DFT results

ZnScY₂ [P4mm], (110) facet, 4.8 Å film / GGA-PBEsol / surface energy: 1.09 J/m²
Co₃PdSiGe₃ [Cm], (010) facet, 8.9 Å film / GGA-PBEsol / work function: 4.78 eV
YNa₂KI₆ [R3], neutral hydrogen interstitial defect, 30-atom cell / optB88-vdW / net spin moment of the cell: 1 μB / largest spin moment on one atom: 0.313 μB
β-osmium tetraphosphide, (001) facet, 11.7 Å film / HISS / electron affinity: 4.37 eV
Li₂Cs₂SeS [P-1] / WC (remark: doubtful: it includes the strain energy of another functional's geometry) / energy of mixing from CsLiSe and CsLiS in the Cmcm structure: 1.603 meV/atom
Ga₃AlLi₂Sc₄ [Amm2] / GGA-PBEsol / density of states within about 0.4 eV of the Fermi level: 0.736 states/eV per atom / highest zone-centre vibration of the computed cell: 425.3 cm⁻¹ / energy of mixing from Sc2LiGa2 and Sc2LiAl2 in the P4/mbm structure: 0.577 meV/atom
Ti8PdSi2Sb4 [C2], neutral Ar interstitial, 30-atom cell, from the pure elements / rMS-RPBEl (remark: doubtful: it includes the strain energy of another functional's geometry) / formation energy: 5.93 eV
Ti₃Nb₂C₅ [C2/m], (100) facet, 8.9 Å film / DFT-LDA / density of states within about 0.2 eV of the Fermi level: 0.363 states/eV per atom
PtTa₂ [I4/mmm] / GGA-PBEsol / density of states within about 0.2 eV of the Fermi level: 0.950 states/eV per atom / mean Fermi velocity: 3.962 10⁵ m/s
V₂OH₂F₂ [C2/c] / r2SCAN meta-GGA / magnetic moment: 0.57 μB per atom
Fe₃LaSr₂O₉ [P-3m1], neutral vacant iron site (site 2 of 2), 45-atom cell, from the pure elements / r2SCAN+rVV10 / formation energy: 4.46 eV
Sn₂Zn₃RhLa₃ [P-62m] / GGA-PBEsol / formation energy: -0.63 eV per atom
Sc2IrNi2Pt [C2/m] / r2SCAN meta-GGA / density of states within about 0.4 eV of the Fermi level: 0.838 states/eV per atom / shear modulus (Hill average): 75.00 GPa / Young's modulus (Hill average): 198.5 GPa / Poisson's ratio (Hill average): 0.324 / longitudinal speed of sound in a polycrystal: 5.139 km/s / transverse speed of sound in a polycrystal: 2.625 km/s
Fe (iron) [Fm-3m], substitutional vanadium, 1 in 27 / r2SCAN meta-GGA (remark: doubtful: the cells may be in different spin or electronic states, so their differences needn't come from the stated change) / net spin moment of the cell: 66.49 μB
Ni₃PtCo [R3m] / GGA-PBEsol / lattice constant a: 2.571 Å / lattice constant c: 30.52 Å / density: 12.27 g/cm³ / mean distance to the nearest neighbour: 2.463 Å / shortest distance between two atoms: 2.428 Å
cadmium silicon phosphide chalcopyrite, tellurium atom occupying a phosphorus lattice site, 1 in 16 / r2SCAN meta-GGA / substitution energy: 1.63 eV
Mg₂Ca₇N₆ [C2/m], oxygen atom occupying a nitrogen lattice site (5-fold site), 1 in 12 / r2SCAN meta-GGA / net spin moment of the cell: 1 μB / largest spin moment on one atom: 0.043 μB
Sn₄ZrS₁₀ [C2/m], nanosheet, 2 layers / r2SCAN+D3(BJ) / mean distance to the nearest neighbour: 2.564 Å / height between the outermost atoms: 8.963 Å / mean spacing of the layers: 5.958 Å
SnZnAu₂Sr [I-4m2], (100) facet, 11.0 Å film / DFT-LDA / work function: 4.09 eV
Ra₃BaF₈ [Pm-3m] / r2SCAN+D3(BJ) / mean electronic relative permittivity: 2.299 / long-wavelength refractive index (mean over directions): 1.516 / birefringence (extraordinary less ordinary index): 0.000
Al₄Ni₂Ru₃Nb [Amm2], (010) facet, 8.4 Å film / r2SCAN meta-GGA / surface energy: 2.23 J/m²
NiPtCo₄Fe₄ [P4mm], manganese atom occupying an iron lattice site (site 1 of 4), 1 in 16 / PBEsol+DMFT / largest lasting moment of a d shell in the paramagnet: 3.403 μB / largest instantaneous moment of a d shell: 3.599 μB
TiSi (titanium monosilicide) [Cmmm], neutral vacant titanium site, 32-atom cell / r2SCAN meta-GGA / mean outward shift of the defect site's first shell of neighbours: -0.057 Å / largest shift of a host atom: 0.132 Å
RhWNb₆ [I4/mmm], (100) facet, 9.1 Å film / GGA-PBEsol / density of states within about 0.2 eV of the Fermi level: 0.981 states/eV per atom
CuSiF6 [P-1], neutral F vacancy (site 1 of 3), 32-atom cell, from the pure elements / SevenNet-l3i5 (machine-learned potential) / formation energy: 2.88 eV
Cu₆MgO₈ [Fm-3m], neutral native oxygen interstitial, 30-atom cell / r2SCAN+D3(BJ) / density of states within about 0.4 eV of the Fermi level: 0.479 states/eV per atom
Ir₂Ti₂SiGe [P-6m2] / GGA-PBEsol / elastic Debye temperature: 389.0 K
MgBeSe2 [P3m1] / SevenNet-l3i5 (machine-learned potential) / volume: 22.1 Å³ per atom
Ir₂Sc₃Mg [P4/mmm], calcium atom occupying a magnesium lattice site, 1 in 4 / r2SCAN meta-GGA (remark: doubtful) / lattice constant c: 12.15 Å
KH₂NiPO₅ [Pmn2₁], (100) facet, 11.0 Å film / GGA-PBEsol / ionization energy: 4.91 eV
La₈As₃Se₅ [R-3m] / r2SCAN meta-GGA / density of states within about 0.4 eV of the Fermi level: 0.476 states/eV per atom
Ta₂Bi₄O₁₁ [P-1] / HSE06 hybrid DFT / computed widest gap near the Fermi level: 4.113 eV / computed gap between filled and empty levels: 4.113 eV